Computed values

formula; space group; case; method; remark; result
CsCl-type RhIn; Pm-3m; +3% biaxial strain in the (001) plane; PBEsol; -; "average DOS within approximately ±0.2 eV of the Fermi level 0.530 states/eV per atom; Fermi velocity averaged over the Fermi surface 4.234 10⁵ m/s; elastic strain energy 10.90 meV atom⁻¹; mean in-plane normal stress in the tension-positive convention 5.154 GPa"
Co₃Ni; P6̄m2; at 8 GPa; WC; -; "average DOS within approximately ±0.2 eV of the Fermi level 0.940 states/eV per atom; Fermi velocity averaged over the Fermi surface 3.084 10⁵ m/s; spin polarization near EF -65.73 %; maximum local spin moment 1.618 μB; μ_orb of the most magnetic element 0.075 μB"
ordered In₀.₅Ga₀.₅Sb; Cmmm; -; r²SCAN; doubtful: it relaxed to a cell whose proportions differ from the given one's by over 8%; average DOS within approximately ±0.2 eV of the Fermi level 0.477 states/eV per atom
Co₂NiCu; P2₁/m; -; r²SCAN; -; "average DOS within approximately ±0.2 eV of the Fermi level 0.878 states/eV per atom; spin polarization near EF -67.65 %; maximum local spin moment 1.888 μB"
Nb₂V₃Fe; R3̄m; -; AM05; -; average DOS within approximately ±0.2 eV of the Fermi level 0.969 states/eV per atom
InTa₃Bi₅; P6/mmm; -; PBEsol; doubtful; average DOS within approximately ±0.2 eV of the Fermi level 0.535 states/eV per atom
MgScSi₆; P4/mmm; lattice parameters set to MgScGa₆ values; r²SCAN; -; average DOS within approximately ±0.2 eV of the Fermi level 0.337 states/eV per atom
lanthanum cobaltite; Imma; -; optB86b-vdW; -; "average DOS within approximately ±0.2 eV of the Fermi level 0.386 states/eV per atom; maximum local spin moment 0.000 μB"